Computed values

Within HSE06 on r2SCAN geometries, an O atom (bonded to 2 In, 1 Ga and 1 Zn at 1.96 to 2.19 Å) in a-In–Ga–Zn–O with cation ratio In:Ga:Zn = 3:2:1 (defect-free, quenched sample 2) (remark: such values missed their lab check; a learned potential made the glass) is found to have a ¹⁷O quadrupolar coupling constant C_Q of 1.87 MHz.

Within ωB97M-V/C-PCM//B3LYP-D4, hydrolytic Si–N scission by liquid H2O in a Si(NHSiH₃)(NH₂)₂-NHSiH₃ cluster representing silicon nitride (3 further explicit waters, in pure water, associative path) (remark: this method missed its lab check) is found to have a free energy of the product complex with respect to the isolated reactants at 25 °C of -24.7 kJ mol⁻¹.

Within rev-vdW-DF2//r2SCAN+rVV10, the reaction [C2H3O2]* + Hf(NEtMe)4 → NEtMe* + [C2H3O2]Hf(NEtMe)3* (Hf(NEtMe)4 = tetrakis(ethylmethylamido)hafnium) at a full inhibitor layer of acetic acid (bound by AcOH → C2H3O2* + ½ H2; 6.7 per nm²), less one molecule per cell, on clean Cu(111) (1.48 nm² cell) (remark: not checked against measurements; a product has no bond to the surface, and might desorb) is found to have a ΔE, separated reactants → adsorbed products of -1.00 eV.

Within DFT-HSE06, PdSc in Pm3̄m (r2SCAN structure) is found to have a product of bulk resistivity and electron mean free path, ρ₀λ, for constant mean free path of 7.82 ×10⁻¹⁶ Ω m².

The etch step (*O)3SiF + Cl(g) → (*O)2SiClF + *O• (Cl• breaking the Si-O back bond, from the Si side) on α-cristobalite SiO2(101) with 4.9 F per nm² (1.63 nm² cell) was studied in HSE06-D3(BJ)//r2SCAN+rVV10 with a ωB97M-V cluster correction (remark: r2SCAN+rVV10 missed its lab check on barriers; a lower path may exist; semilocal DFT tends to lower or remove radicals' barriers; without the halogen atom's spin-orbit coupling), where its barrier height relative to the separated reactants equals 1.59 eV.

Within RPBE//rev-vdW-DF2, the reaction NiCl2* + Si* → NiCl* + SiCl* on Ni/Si-terminated NiSi(111) is found to have an E_act vs. separately adsorbed reactants of 0.49 eV.

The reaction CH3* + H* → CH2* + H2(g) (elimination from an adsorbed fragment; the group's H leaves with the other site's H) at two bonded surface atoms (Ga-CH3 and N-H) on otherwise clean (101̄0)-oriented GaN surface (1.32 nm² cell) was studied in RPBE//r2SCAN+rVV10 (remark: not checked against measurements; other bonds change too), where its reverse barrier from the adsorbed products equals 1.98 eV.

a bilayer of α-In2Se3 (fourfold side down) sliding from AbBcA BcCaB to AbBcA CaAbC stacking (sites lettered from the bottom, anions in capitals) was studied in HSE06-D3(BJ) on r2SCAN+rVV10 geometries (remark: not checked against measurements; a layer's own planes slip at some shifts, so it may keep its form only by symmetry), where its change in the electrostatic potential rise from the vacuum below to the vacuum above equals -10.8 mV and its magnitude of ΔP_2D/2 on switching (out-of-plane dipole per unit area) equals 0.048 pC/m.

dmbd adsorbed on Ru(10-11) (dmbd: 2,3-dimethylbutadiene) was studied in rev-vdW-DF2, where its closest C(ads)–Ru(surf) contact equals 2.19 angstrom and its longest intra-adsorbate C-C bond length equals 1.52 angstrom.

An O atom (in CO; bonded to C, and to W of the surface) of the adsorbed product of the step CoCp(CO)2 → Co(C5H5)(CO)* + CO* on clean W(110) (coverage 0.88 per nm²) was studied in r2SCAN ΔSCF on r2SCAN+rVV10 geometries (remark: not checked against measurements; the product may have lower forms), where its core-level O 1s binding-energy shift (relative to O bonded to C in gaseous CoCp(CO)2, after adding the adsorbate-free surface's work function) equals -3.14 eV, its initial-state part of the O 1s shift (relative to O bonded to C in gaseous CoCp(CO)2, after adding the adsorbate-free surface's work function) equals 0.10 eV and its final-state (screening) part of the O 1s shift (relative to O bonded to C in gaseous CoCp(CO)2, after adding the adsorbate-free surface's work function) equals -3.24 eV.

the gas-phase ion-pair formation e⁻ + ZrCpBr3 → ZrBr3⁺ + Cp⁻ + e⁻ was studied in r2SCAN-D4//ωB97X-D3(BJ) (remark: not checked against measurements), where its thermodynamic threshold (T = 0 K) equals 9.95 eV.

Within PBE0-D3(BJ), the gas-phase reaction [Sr(OH)2]2 → 2 Sr(OH)2 (remark: not checked against measurements) is found to have a heat of dissociation at 298 K of 239.3 kJ mol⁻¹ and a ΔS_rxn at 298 K and 1 bar of 152 J/(mol K).